Calculated properties

At the DFT-r2SCAN level, cubic TlCdF3 (element: Tl) shows a lowest frequency by r2SCAN among the optical phonons at the zone's centre and the waves that double the cell of -78 cm⁻¹.